Computed values

LAK on r2SCAN geometries gives an O atom (bonded to 2 In and 2 Zn at 2.02 to 2.27 Å) in InGaZnO4 in the amorphous state (melt-quench model no. 5, without defects) (remark: such values missed their lab check; a learned potential made the glass) an electric quadrupole coupling constant C_Q of the O-17 nucleus of 2.38 MHz.